Simulation summary

* Fe3Co3Ga2 (Pmmm): MACE-MPA-0 (machine-learned potential) bulk modulus 184 GPa
* FeHTi (Pmma): r²SCAN (remark: doubtful: the cells may be in different spin or electronic states, so their differences needn't come from the stated change) bulk modulus 198 GPa
* FeTi2V3 (R-3m): GGA-PBEsol bulk modulus 186 GPa
* NiTi4Zn (P4/mmm): PET-OMat-S (machine-learned potential) bulk modulus 117 GPa
* FePt2V (Pmmn): GGA-PBEsol (remark: doubtful) bulk modulus 241 GPa
* Co2Cr2Ni3Pt (Fmmm): r²SCAN (remark: doubtful) bulk modulus 126 GPa
* S4SnTe2Ti2 (Cm): r²SCAN+D3(BJ) bulk modulus 28 GPa
* Cd4Hg6SSe4Te5 (Pm): PET-OMat-S (machine-learned potential) bulk modulus 37 GPa
* MnPt6Zn5 (Cmmm): GGA-PBEsol (remark: not the ground state) bulk modulus 202 GPa
* Hf3N4U (Pm-3m): GGA-PBEsol bulk modulus 277 GPa
* Ag2Cu2Rh3 (Cmcm): MACE-MPA-0 (machine-learned potential) bulk modulus 129 GPa
* In2CS (P-4m2): GGA-PBEsol bulk modulus 86 GPa